First-principles data

| compound | space group | system | functional | remark | result | lab value |
|---|---|---|---|---|---|---|
| Ga2Al2BAs5 | R3m | - | r2SCAN | - | cell volume per atom 21.1 Å³/atom | - |
| (11-20)-oriented In4AlN3P2 surface | R3m, #160 | 5.5 Å slab | r2SCAN | - | theoretical energy band gap 0.64 eV | - |
| hexagonal La2O3 | P-3m1 | S substituting for O (6-fold site), 1 in 18 | B1WC | - | theoretical maximum gap around the Fermi energy 4.910 eV; theoretical energy separation between the highest filled and lowest empty states 4.910 eV | undoped La2O3 (hexagonal, P-3m1): band gap 5.8 eV |
| Ga3Al2P3Sb2 | Cm, #8 | S_P (site 2 of 2), 1-in-9 replacement | r2SCAN | - | theoretical maximum gap around the Fermi energy 0.473 eV; theoretical energy separation between the highest filled and lowest empty states 0.000 eV | - |
| Mn13Fe3 | Amm2, #38 | Zn_Fe (next to 2 Fe and 10 Mn), 1-in-6 replacement | BEEF-vdW | doubtful: it includes the strain energy of another functional's geometry | ΔE_sub 7.27 eV | - |
| (11-20)-oriented SrRhO6At surface | P312, #149 | 5.4 Å slab | SCAN+rVV10 | - | IP 5.56 eV | - |
| Ca2CuFeO3S | P4/nmm, #129 | - | r2SCAN | - | cell volume per atom 13.5 Å³/atom | - |
| PdIn4 | P4/nbm, #125 | - | MACE-MPA-0 (machine-learned potential) | - | lowest ω_opt(Γ) (< 0 if imaginary) 44.17 cm-1 | - |
| Co6AlGe | P4/mmm, #123 | - | PBEsol+DMFT | - | largest local d moment surviving at long times in the paramagnet 1.684 Bohr magnetons; largest unscreened (instantaneous) d-shell local moment 1.897 Bohr magnetons | - |
| MoN (molybdenum mononitride) | P3m1, #156 | Co_Mo, 1-in-18 replacement | PBEsol | - | electronic density of states near the Fermi level (within about 0.4 eV) 0.489 states/eV per atom | - |
| RhZn2Ga | P6_3/mmc, #194 | - | PBEsol | - | electronic density of states near the Fermi level (within about 0.2 eV) 0.455 states/eV per atom | - |
| (100)-oriented BaMgS2 surface | Pmmn, #59 | 12.5 Å slab | WC | - | theoretical min. direct gap 2.632 eV | - |
| Hf2ScPt2Ag3 | Amm2 | - | r2SCAN | - | heat of formation -0.63 eV atom⁻¹ | - |
| (101)-oriented HfPd5In4 surface | P4/mmm, #123 | 9.7 Å slab | HSE06 | - | theoretical energy band gap 0.00 eV | - |
| W2RhCo | I4/mmm, #139 | Cu_Co, 1-in-8 replacement | HSE06 | - | electronic density of states near the Fermi level (within about 0.4 eV) 0.384 states/eV per atom | - |
| MnFe2Ni | P-6m2, #187 | - | MEAM (force field) | - | bulk modulus K 167 GPa | - |
| TiTaNbMn3 | I4/mmm | - | GAM | - | electronic density of states near the Fermi level (within about 0.4 eV) 0.655 states/eV per atom; spin polarization ratio near the Fermi energy -34.63 %; maximum local spin moment 0.614 Bohr magnetons | - |
| Sc4Mn4Pb3Si | I4mm | - | r²SCAN+rVV10 | - | cell volume per atom 20.5 Å³/atom | - |
| Ca2MoO5 | C2 | - | r2SCAN | - | theoretical energy band gap 3.32 eV | - |
| (110)-oriented V2AgO6 surface | P-1, #2 | 9.9 Å slab | PET-OMat-S (machine-learned potential) | - | γ_surf 0.36 J/m2 | - |
| MgY2Rh | P4/mmm | In substituting for Mg, 1 in 8 | r²SCAN+rVV10+SOC | - | electronic density of states near the Fermi level (within about 0.4 eV) 0.668 states/eV per atom | - |
| Ga3Al4As7 | I-4m2 | Hg substituting for Ga (site 1 of 2), 1 in 6 | r2SCAN | - | ΔE_sub 1.84 eV | - |
| HfTiNbPd | P4mm, #99 | - | r2SCAN | - | heat of formation -0.34 eV atom⁻¹ | - |
| Sc4AsS4 | I4/m, #87 | Ga_As, 1-in-4 replacement | r2SCAN | - | length of lattice vector a 8.375 Å; c-axis lattice parameter 5.197 Å; avg. dopant–NN distance (4 neighbors) 2.730 Å; change in average atomic volume 0.053 % | - |
| LaCu2P2 | - | (10-11) film, about 12 Å thick (on the ordered crystal's own axes), with Zr for the outermost La | HSE06 | - | electronic density of states near the Fermi level (within about 0.2 eV) 0.358 states/eV per atom | - |
| Pb4AtI7 | Cm, #8 | - | r2SCAN | - | average electron effective mass 0.34 m_0 | - |
| Hf5AlSn2 | C2/c, #15 | neutral V_Sn, 32-atom supercell, referenced to the pure elements | r2SCAN | - | energy of formation 3.64 eV | - |
| bcc iron | - | - | PBEsol | - | orbital contribution to the magnetic moment of the most magnetic element 0.044 Bohr magnetons | - |
| MgLa12Al3 | P4/mmm, #123 | neutral Mg_La (site 1 of 5), supercell of 32 atoms | r2SCAN | - | electronic density of states near the Fermi level (within about 0.4 eV) 1.127 states/eV per atom | - |
| Sn3S4Se2 | - | As substituting for Se in a sheet, 25% As | rSCAN | doubtful | cell spin magnetic moment 0.333 Bohr magnetons; maximum local spin moment 0.079 Bohr magnetons | - |
| CaWO4 (calcium tungsten oxide) | I4_1/amd, #141 | F_O, 1-in-24 replacement | r²SCAN0 | - | theoretical energy separation between the highest filled and lowest empty states 3.596 eV; cell spin magnetic moment 1 Bohr magnetons | - |
| (110)-oriented SrLa4Se5 surface | I4/mmm, #139 | 12.1 Å slab | HSE06 | doubtful: it includes the strain energy of another functional's geometry | γ_surf 0.50 J/m2 | - |